Computed values

| formula | system | method | remark | result |
|---|---|---|---|---|
| Si(100)-(2×1), with one H on each dimer atom | band of the C-C stretch of CH bonded to two C and Hf (mixed with the bend of CH bonded to two C and Hf; the 2nd highest in wavenumber of 3 such; 5 modes per cell) at the reacting site after the step Si-H* + Hf(MeCp)2Me(OMe) → Si-Hf(MeCp)2(OMe)* + CH4, 1.2 nm² cell | PBEsol | not checked against measurements; the product may have lower forms | IR intensity per cell from the dynamic dipole normal to the surface 3.9 km/mol |
| (101)-oriented alpha-cristobalite SiO₂ with 4.9 Q3 Si-OH surface sites per nm² | band of the Si-O stretch of O bonded to Hf and Si (one mode per cell) at the reacting site after the step O-H* + HfCp(NMe2)3 → O-Hf(NMe2)3* + CpH, cell area 1.6 nm² | PBEsol | not checked against measurements; the product may have lower forms; rough, from few k-points | integrated IR absorption intensity per cell, summed over both in-plane polarisations 95 km/mol |